{"compound": "gaseous SbH2(iPr)", "system": "name: dihydrido(isopropyl)antimony", "method": "binary-encounter-Bethe (BEB) theory on G0W0 levels//ωB97X-D3(BJ)", "remark": "not checked against measurements", "total electron-impact ionization cross section at 10 eV [Å²]": 0.252, "total electron-impact ionization cross section at 12 eV [Å²]": 0.974, "total electron-impact ionization cross section at 15 eV [Å²]": 2.89, "total electron-impact ionization cross section at 20 eV [Å²]": 6.48, "total electron-impact ionization cross section at 30 eV [Å²]": 11.2, "total electron-impact ionization cross section at 50 eV [Å²]": 14.5}
{"compound": "zero-bias MIM junction of FE Hf0.5Zr0.5O2(001) (Pca2_1) with Mo(110) on both sides", "system": "8 cation planes thick, ordered alloy, bcc Mo strained to fit the film, abrupt single-domain model, polarization counted from cubic fluorite, with Pt in place of the metal of the electrode's first plane at its top interface, polarized toward the top interface, at the interface that the polarization points toward", "method": "r2SCAN+rVV10", "remark": "not checked against measurements; an electrode reconstructed; the film reconstructed here", "areal density of contacts from the film's Zr to the electrode's Pt [per nm²]": 11.4, "shortest length of contacts from the film's Zr to the electrode's Pt [Å]": 2.78, "mean length of contacts from the film's Zr to the electrode's Pt [Å]": 3.09}
{"compound": "(101) face of low cristobalite (SiO2), starting from 4.9 F nm⁻², following replacement of 1.8 O nm⁻² at a ratio of 2 F per O", "system": "reaction O(surface) + 2 HF(g) → 2 F(surface) + H2O(g), 1.63 nm² surface cell", "method": "rev-vdW-DF2//r2SCAN+rVV10", "remark": "not checked against measurements", "mean reaction energy (from zero up to this coverage) [eV]": -0.76, "mean reaction energy (from 1.2 per nm² up to this coverage) [eV]": -0.79}
{"compound": "rutile SnO2", "space_group": "P42/mnm", "system": "Au on Sn's site, charge -1, spin 1, about D2h symmetry, nucleus: Sn with 6 O at 2.02 to 2.08 Å, 3.73 Å from the atom with the most spin, mean of 4 alike", "method": "DD-PBE0 on HSE06 geometries", "remark": "the ground state is unsure; the isotropic part lacks core polarization", "isotropic ¹¹⁹Sn hyperfine coupling a [MHz]": -47.0, "axial ¹¹⁹Sn hyperfine coupling b (A∥ = a + 2b) [MHz]": -3.33}